Simulation summary

Si(100)-(2×1) with 0.5 ML OH and 0.5 ML H (one of each on every dimer, OH all on one side of the row), band of the umbrella of CH3 bonded to C (mixed with the wag of CH2 bonded to C and N; 3 modes per cell) at the reacting site after the step O-H* + Hf(NEtMe)4 → O-Hf(NEtMe)3* + HNEtMe, cell area 1.2 nm² by GGA-PBEsol (remark: not checked against measurements; the product may have lower forms) => infrared intensity (per cell, field normal to the surface) 10 km/mol
amorphous SiO2 slab bearing 4.1 OH per square nanometer of surface, band of the antisymmetric deformation of CH3 bonded to N (the lower in wavenumber of 2 such; 2 modes per cell) at the reacting site after the step O-H* + O-Hf(NEtMe)3* → (O)2Hf(NEtMe)2* + HNEtMe (earlier: Hf(NEtMe)4 binds at O-H and loses NEtMe as HNEtMe), cell area 1.5 nm² by rev-vdW-DF2 (remark: not checked against measurements; one small patch, and a learned potential made the glass; the product may have lower forms) => infrared intensity (per cell, field normal to the surface) 7.9 km/mol